the reaction Al(N(CH3)2)2(CH3)* → Al(N(CH3)2)2* + CH3* on Al-terminated Al3Ta(110) by harmonic transition-state theory on rev-vdW-DF2 (remark: this method missed its lab check on barriers) → log10 of the forward rate constant in s⁻¹ at 200 °C 2.0, log10 of the forward rate constant in s⁻¹ at 300 °C 4.0, log10 of the forward rate constant in s⁻¹ at 400 °C 5.4, log10 of the backward rate constant in site⁻¹ s⁻¹ at 300 °C and unit coverages 7.6, base-10 logarithm of the reactive sticking coefficient at 300 °C 0.0
P on B's site in free-standing monolayer h-BN by r2SCAN+rVV10 (remark: depends on the cell's size; not checked against measurements) → formation energy when neutral (from black P and α-B) 3.01 eV